Computed values

[PBEsol] HfZrO4 in Pc, at 2.5 GPa: conduction-band effective mass = 1.29 m0
[LDA] Pb2Cs2Cl3Br3 in Cm, monoclinic, under biaxial strain of +1.6% in the (100) plane: conduction-band effective mass = 0.27 m0
[LDA] half-Heusler FeTaSb, -3% [110] uniaxial strain (remark: doubtful): conduction-band effective mass = 0.33 m0
[PBEsol] Zn2Cd2SSe3 in Pm, monoclinic: conduction-band effective mass = 0.09 m0
[r2SCAN] Ta2O5 in Cmmm, orthorhombic, under biaxial strain of +1% in the (100) plane (remark: doubtful): conduction-band effective mass = 0.44 m0
[PBEsol] GaSBr, 2D slab: conduction-band effective mass = 0.70 m0
[GFN1-xTB (tight binding)] W2Mo2S7Se in P3m1, -1.5% biaxial strain in the (0001) plane, other dimensions held: conduction-band effective mass = 1.18 m0
[PBEsol] VGaY2O7 in Cm, monoclinic, -1.5% [010] uniaxial strain (remark: doubtful): conduction-band effective mass = 3.77 m0
[rev-vdW-DF2] ZnPb4SSe4 in I4mm (remark: doubtful: the gap is so narrow that the bands may be inverted): conduction-band effective mass = 0.20 m0
[r2SCAN] PbSe, 2D slab, in-plane uniaxial ε = +1%, ⊥ shortest lattice translation, other dimensions kept constant: conduction-band effective mass = 0.14 m0
[PBEsol] NbTaAl2O8 in Imm2, orthorhombic: conduction-band effective mass = 1.39 m0
[PBEsol] W2MoS6, sheet, -0.5% biaxial strain in its plane (remark: doubtful): conduction-band effective mass = 0.46 m0
[PBEsol+D3] monoclinic InSe: conduction-band effective mass = 0.19 m0 [measured: InSe (phase not stated): electron mass 0.143 m_e]
[PBE+D3(BJ)] MgGeO3 in P4mm, tetragonal: conduction-band effective mass = 0.24 m0
[PBE+D3(BJ)] Sn3S4Se2 in P-3m1, -1.5% biaxial strain in the (0001) plane: conduction-band effective mass = 0.35 m0
[LDA] SnPtS4 in P-3m1: conduction-band effective mass = 0.39 m0
[LDA] Cd4Zn2S3Se3 in P3m1: conduction-band effective mass = 0.06 m0
[WC] Na5LiS6 in Amm2, +0.8% biaxial strain in the (010) plane: conduction-band effective mass = 0.34 m0
[PBE] V2O5 in Cm, monoclinic: conduction-band effective mass = 5.13 m0
[PBEsol] Ge3Hf3N8 in P-6, hexagonal, under biaxial strain of -3% in the (0001) plane: conduction-band effective mass = 0.31 m0
[vdW-DF-cx] monoclinic YLiO2, under biaxial strain of +1.2% in the (001) plane: conduction-band effective mass = 0.47 m0
[optB88-vdW] InGa2P3 in P3m1, trigonal, under biaxial strain of -1.5% in the (0001) plane: conduction-band effective mass = 0.09 m0
[revPBE+D3(BJ)] GeSiN2 in P3m1, trigonal: conduction-band effective mass = 0.51 m0
[PBEsol] CuSbS2 in Pnma, orthorhombic, [100]–[001] shear strain: +5.4%: conduction-band effective mass = 0.61 m0
[LDA] tetragonal TiBaO3 in P4mm, tetragonal: conduction-band effective mass = 0.61 m0 [measured: electron mass 6.5 m_e (n-type)]
[PBE] InSc4N5 in R-3m, rhombohedral: conduction-band effective mass = 0.39 m0
[PBE+D3(BJ)] Hf2ZrS5Se in P3m1, +0.75% biaxial strain in the (0001) plane: conduction-band effective mass = 0.67 m0
[AM05+U] dolomite MgCaC2O6 in R-3, rhombohedral: conduction-band effective mass = 1.99 m0
[PBEsol] Al2Zn2CdO6 in R3m, rhombohedral: conduction-band effective mass = 0.27 m0
[r2SCAN] SnCd5O6, 2D slab: conduction-band effective mass = 0.76 m0
[vdW-DF-cx] Al5PAs4 in R3m, -1% biaxial strain in the (0001) plane: conduction-band effective mass = 0.32 m0
[PBE] Sn2RbCsBr6 in P4/mmm, tetragonal: conduction-band effective mass = 0.14 m0